Computed values

When Ga substituting for V in Ni3V2O8 (space group Cmce) (1 in 4) is calculated with DFT (PBEsol), the M_tot per cell is 10 μ_B and the largest atomic spin magnetic moment is 1.453 μ_B.